r2SCAN+rVV10//rev-vdW-DF2 gives the dissociation of adsorbed BH3 into adsorbed BH2 and H on (CH3)3CN-precovered Mo(110) (1.7 (CH3)3CN per nm²) (1.75 nm² surface supercell) (remark: not checked against measurements) a reaction energy at infinite separation of the adsorbed species of -0.40 eV.